DD-PBE0 on HSE06 geometries gives the V<sub>O</sub>-V<sub>O</sub> associate in θ-Al<sub>2</sub>O<sub>3</sub> (charge -1, spin 1/2, on the O site with 3 Al at a mean 1.83 Å and the O site with 3 Al at a mean 1.79 Å, about C1 symmetry, nucleus: Al with 3 O at 1.79 to 1.84 Å, 3.15 Å from the atom with the most spin) a ²⁷Al C<sub>Q</sub> of 12.5 MHz and an atomic spin population (Voronoi partitioning) of 0.141 electrons. HSE06 gives the Nb<sub>Hf</sub>-H<sub>i</sub> associate in baddeleyite-type HfO<sub>2</sub> (net spin 0 μB at charge +2 and 1 μB at charge +1, in a metastable form at charge +1) (remark: the pair isn't bound at some charges; such values missed their lab check) a lattice relaxation energy in charge state +2, starting from the relaxed structure of charge state +1 of 0.92 eV, a Huang–Rhys factor S for relaxation in charge state +2 from the geometry of charge state +1 of 15, an effective phonon energy ħΩ in charge state +2, along the +2/+1 configuration coordinate of 56 meV, a lattice relaxation energy in charge state +1, starting from the relaxed structure of charge state +2 of 0.92 eV, a Huang–Rhys factor S for relaxation in charge state +1 from the geometry of charge state +2 of 15 and an effective phonon energy ħΩ in charge state +1, along the +2/+1 configuration coordinate of 55 meV. r2SCAN gives the recoil ejection of N from the surface of GaN(0001), with H on three in four of the top Ga atoms (kick along the outward normal to the N atom, which has 4 N-Ga bonds to the surface and lies 2.31 Å below the highest atom, 1.05 nm² cell at 0 K) a mean N-Ga bond length between it and the substrate before the kick of 1.95 Å, an initial Bader charge of the N recoil atom of -1.58 e and a mean Bader charge ⟨q_Ga⟩ of its bonding partners before the recoil of 1.50 e. rev-vdW-DF2 predicts that the dissociation of adsorbed H<sub>2</sub>O into adsorbed OH and H on CO-precovered Mo(321) (9.0 CO per nm²) (1.11 nm² cell) (remark: the layer has a lower arrangement that the search missed; the layer rearranges into a higher form than its reference, and a lower one may exist; the search may have missed a lower arrangement of the layer) has a r(O···H) of the scissile bond in the transition structure of 1.39 Å, an imaginary frequency of the transition state (magnitude, rigid slab) of 1310 cm^-1, a q<sub>Bader</sub>(ads) at the TS of -0.40 e and a zero-point vibrational energy correction to the forward reaction barrier of -0.22 eV. ωB97M-V/SMD//B3LYP-D4 predicts that aqueous Si-O scission with OH⁻ as the etching species (Si(OH)<sub>3</sub>-OSiH<sub>3</sub> cluster for SiO<sub>2</sub>) (6 further explicit waters, etchant at 1 mol/L, associative path) (remark: this method missed its lab check) has a Gibbs free energy of activation ΔG‡ at 25 °C for the greatest climb from the reactants or any previously reached minimum of 55.9 kJ mol⁻¹, a decadic logarithm of the Eyring–Polanyi rate per bond in s⁻¹ at 25 °C with etchant at 1 mol dm⁻³ of 3.0 and an Eyring log(k<sub>2</sub>/M⁻¹ s⁻¹) per bond at 25 °C and infinite dilution of 6.5. HSE06 gives Tc<sub>Mg</sub> in MgO (charge +3, spin 1, about D4h symmetry, nucleus: Tc with 6 O at 1.93 to 2.01 Å, part of the defect and with the most spin) (remark: not checked against measurements) an eQV_zz/h for the technetium-99 nucleus of 34.8 MHz and an asymmetry parameter η of 0.00. transition-state theory on HSE06-D3(BJ)//r²SCAN+rVV10 predicts that the etch step (*N)2(*NH)SiF + HF(g) + H2O(g) → (*N)2SiF2···*NH2 + H2O(g) (HF adding across the Si-N back bond (to *NH), with H2O as the proton's relay) on β-Si3N4(0001) with 6.0 NH2 and 6.0 NH per nm² (1.50 nm² cell) (remark: r2SCAN+rVV10 missed its lab check on barriers; a lower path may exist) has a log10 of the surface reaction rate constant in s⁻¹ at 25 °C, from the adsorbed state of -12.4, a log10 of the surface reaction rate constant in s⁻¹ at 250 °C, from the adsorbed state of -1.8 and a log10 of the surface reaction rate constant in s⁻¹ at 600 °C, from the adsorbed state of 3.9. r2SCAN predicts that an O atom (bonded to 2 In and 1 Zn; to 3 In and 1 Zn without the defect; 3.57 Å from the defect) at an O vacancy (charge 0; the missing O was bonded to 2 In and 1 Zn; nearest metals Zn at 1.3 Å, In at 2.1 Å, In at 2.2 Å, Ga at 2.9 Å and Ga at 3.0 Å) in a-InGaZnO (In:Ga:Zn = 2:1:3) (remark: not checked against measurements; a learned potential made the glass; with the core hole its sign may differ) has an O 1s XPS binding energy shift (initial-state approximation) referenced to the mean of all O sites in the defect-free film of -0.25 eV and a defect-induced initial-state shift in the O 1s binding energy of the same atom of -0.21 eV.